Calculated properties

[HSE06] BaBe₂N₂ [I4/mcm]: theoretical smallest direct gap = 2.400 eV